bare W(110), surface W atom (bonded to 10 W, and to 3 C of the adsorbate; 0.1 Å above the adsorbate-free surface's top heavy atom) beside reacted hexafluorobutadiene (split into 3 × F (on W) and C4F3 (on W)), coverage 0.88 per nm²
functional: r²SCAN ΔSCF on r²SCAN+rVV10 geometries
remark: its lab check passed, but had no case like this; other products may be lower
Fermi-referenced W 4f7/2 XPS binding energy calibrated to a single measured peak: 31.41 eV
W 4f7/2 chemical shift referenced to the substrate's own W 4f7/2 line: 0.01 eV
W 4f7/2 BE shift from the substrate line (initial-state part only): 0.10 eV
W 4f7/2 final-state shift vs. the substrate line: -0.09 eV